{"formula": "tripotassium hexafluorocobaltate", "sg": "C2/m, monoclinic", "xc": "r2SCAN+U", "ρ [g cm⁻³]": 2.96, "measured": "K3CoF6 (phase not stated): density = 3.11 g/cm³"}
{"formula": "C9H10BrNO4S", "sg": "P-1, triclinic", "xc": "r2SCAN+rVV10 shifted to the HSE06 gap", "static refractive index n(0)": 1.73, "optical permittivity ε_opt": 2.98, "optical constant n at 589 nm": 1.76, "birefringence in the long-wavelength limit": 0.241, "Δn(589 nm)": 0.278, "Abbe coefficient": 28}
{"formula": "Pd4BiP", "sg": "P21/m", "xc": "HSE", "theoretical Eg [eV]": 0.0}
{"formula": "Zr3O3N2", "sg": "Cmc2_1, orthorhombic", "xc": "r²SCAN", "modulus of rigidity [GPa]": 71.7, "Young's modulus E [GPa]": 190, "transverse contraction ratio": 0.33, "ρ [g cm⁻³]": 5.05, "bulk modulus [GPa]": 183, "elastic anisotropy index Aᵁ": 0.93}